Simulation summary

[r2SCAN meta-GGA] WRu3CoSi5 (P4mm), (110) surface, 4.1 Å film: surface energy per unit area = 1.54 J m⁻²
[HSE06 hybrid DFT] CaCuAs (P-6m2), (11-20) surface, 6.1 Å film (remark: doubtful: it includes the strain energy of another functional's geometry): surface energy per unit area = 1.03 J m⁻²
[r²SCAN+rVV10] Ti2In2N (R-3m), (10-11) surface, 8.1 Å film (remark: doubtful: it includes the strain energy of another functional's geometry): surface energy per unit area = 1.91 J m⁻²
[MACE-MPA-0 (machine-learned potential)] hexagonal LaScNiP₂(101̄0) slab (#186), 3.5-Å-thick slab: surface energy per unit area = 1.32 J m⁻²
[HSE06 hybrid DFT] tetragonal AgCuIn₂Se₄(100) slab (#121), 11.8-Å-thick slab (remark: doubtful: it includes the strain energy of another functional's geometry): surface energy per unit area = 0.77 J m⁻²
[r2SCAN meta-GGA] wurtsalt ZnZrN2 (P3m1), (11-20) surface, 8.2 Å film: surface energy per unit area = 1.62 J m⁻²
[HISS+SOC] Hf2RuPdBi2 (I-42d), (010) surface, 9.0 Å film (remark: doubtful: it includes the strain energy of another functional's geometry): surface energy per unit area = 1.45 J m⁻²
[HSE06 hybrid DFT] orthorhombic La₃Mn₂N₅(010) slab (#71), 3.7-Å-thick slab (remark: not the ground state; doubtful: it includes the strain energy of another functional's geometry): surface energy per unit area = 1.03 J m⁻²
[DFT (PBEsol)] orthorhombic Y₂Co₂Ga(100) slab (#65), 3.7-Å-thick slab: surface energy per unit area = 1.49 J m⁻²
[MACE-MPA-0 (machine-learned potential)] Sr2PdCuAs2 (P-6m2), (11-20) surface, 6.3 Å film: surface energy per unit area = 0.85 J m⁻²
[DFT-LDA] monoclinic YNbO₄(010) slab (#13), 10.8-Å-thick slab (remark: doubtful: it includes the strain energy of another functional's geometry): surface energy per unit area = 1.83 J m⁻²
[DFT (PBEsol)] orthorhombic LaSc₂Ga₄(010) slab (#71), 8.3-Å-thick slab: surface energy per unit area = 1.41 J m⁻²
[HSE06 hybrid DFT] orthorhombic Ru₂Ni(001) slab (#63), 4.2-Å-thick slab (remark: doubtful: it includes the strain energy of another functional's geometry): surface energy per unit area = 2.53 J m⁻²
[r²SCAN+D3(BJ)] tetragonal MgLa₂Y(110) slab (#99), 7.8-Å-thick slab: surface energy per unit area = 0.97 J m⁻²
[HISS+SOC] monoclinic YAgS₂(001) slab (#12), 12.2-Å-thick slab (remark: doubtful: it includes the strain energy of another functional's geometry): surface energy per unit area = 1.12 J m⁻²
[DFT (PBEsol)] wurtzite-derived Mg2SbN3 (Cmc21), (110) surface, 5.1 Å film: surface energy per unit area = 1.70 J m⁻²
[HSE06 hybrid DFT] monoclinic ordered In₀.₆Ga₀.₄Te(100) slab (#12), 10.9-Å-thick slab (remark: doubtful: it includes the strain energy of another functional's geometry): surface energy per unit area = 0.23 J m⁻²
[DFT (PBEsol)] La2YNi (Pnma), (100) surface, 10.4 Å film: surface energy per unit area = 1.16 J m⁻²
[WC] Ir2Rh3 (P21/m), (010) surface, 7.6 Å film (remark: doubtful: it includes the strain energy of another functional's geometry): surface energy per unit area = 3.05 J m⁻²
[WC] Zr2AuAg (P4/mmm), (110) surface, 6.5 Å film (remark: doubtful: it includes the strain energy of another functional's geometry): surface energy per unit area = 1.61 J m⁻²
[EAM (force field)] monoclinic PtPd₅(010) slab (#12), 4.1-Å-thick slab: surface energy per unit area = 1.87 J m⁻²
[HSE12s] tetragonal CoPt(110) slab (#129), 7.6-Å-thick slab (remark: doubtful: it includes the strain energy of another functional's geometry): surface energy per unit area = 0.96 J m⁻²
[r²SCAN+SOC] tetragonal TiMo₈(100) slab (#139), 9.4-Å-thick slab: surface energy per unit area = 3.64 J m⁻²
[rigid-ion Morse (force field)] Ca2MgO3 (P-3m1), (11-20) surface, 6.5 Å film: surface energy per unit area = 1.39 J m⁻²
[DFT (PBEsol)] tetragonal ZrPd₂Zn₂(101) slab (#127), 10.6-Å-thick slab (remark: doubtful: the cell, or its vacuum, may be too small for this result): surface energy per unit area = 1.72 J m⁻²
[HSE06 hybrid DFT] monoclinic ordered Cd₀.₆Hg₀.₄Se₀.₄Te₀.₆(010) slab (#8), 9.0-Å-thick slab: surface energy per unit area = 0.18 J m⁻²
[MACE-MPA-0 (machine-learned potential)] orthorhombic LuCuO₃(100) slab (#62), 6.1-Å-thick slab: surface energy per unit area = 0.85 J m⁻²
[HSE12] tetragonal LaYBC₂(100) slab (#107), 5.6-Å-thick slab (remark: doubtful: it includes the strain energy of another functional's geometry): surface energy per unit area = 1.69 J m⁻²
[r2SCAN meta-GGA] orthorhombic MgAu₆Zn₅(001) slab (#71), 13.1-Å-thick slab: surface energy per unit area = 0.93 J m⁻²
[DFT-LDA] Cs2CdAsH (P21/m), (010) surface, 6.7 Å film (remark: doubtful: it includes the strain energy of another functional's geometry): surface energy per unit area = 0.39 J m⁻²
[EAM (force field)] monoclinic Co₄PtNi₈(110) slab (#12), 9.6-Å-thick slab: surface energy per unit area = 2.27 J m⁻²
[HSE06 hybrid DFT] Nb2TiMoC4 (I-4m2), (100) surface, 6.6 Å film (remark: doubtful: it includes the strain energy of another functional's geometry): surface energy per unit area = 1.55 J m⁻²